First-principles data

According to r2SCAN, K2PdH6 [Fm-3m] has a bulk modulus K of 17 GPa.
According to PBEsol, TaPtIn [F-43m, No. 216] has a bulk modulus K of 176 GPa.
At the r2SCAN level, Pd3Al [Pm-3m, No. 221] shows a bulk modulus K of 183 GPa.
According to PET-MAD-S 1.6 (machine-learned potential), FrK2Au3Bi2 [R-3m, No. 166] has a bulk modulus K of 19 GPa.
At the PET-MAD-S 1.6 (machine-learned potential) level, Cs6Sn2Bi5Sb [P1, No. 1] shows a bulk modulus K of 14 GPa.
According to r2SCAN, BaCa2P2 [P-3m1, No. 164] has a bulk modulus K of 42 GPa.
According to PET-MAD-S 1.6+D3(BJ) (machine-learned potential), Ba3MoO6 [R-3, No. 148] has a bulk modulus K of 93 GPa.
According to PBEsol, BaCaZn [P4/nmm] has a bulk modulus K of 20 GPa.